Simulation summary

4H-SiC [P63mc], Te on C's site, 4H polytype, quasi-cubic (k) C site, charge +2, no free-carrier scattering, 1e20 defects/cm³
functional: PBEsol (partly with r2SCAN force constants) + T-matrix and Boltzmann transport
remark: the same calculation in r2SCAN missed its lab check on dopants that give free carriers; the defect's scattering is probably a little low; from a small supercell, whose images affect the defect strongly
mean phonon-defect scattering rate τ⁻¹ at a frequency of 2 THz: 3.1 ns⁻¹
mean phonon-defect scattering rate τ⁻¹ at a frequency of 3 THz: 170 ns⁻¹
mean phonon-defect scattering rate τ⁻¹ at a frequency of 4 THz: 510 ns⁻¹
mean phonon-defect scattering rate τ⁻¹ at a frequency of 6 THz: 64 ns⁻¹
mean phonon-defect scattering rate τ⁻¹ at a frequency of 8 THz: 120 ns⁻¹
mean phonon-defect scattering rate τ⁻¹ at a frequency of 12 THz: 140 ns⁻¹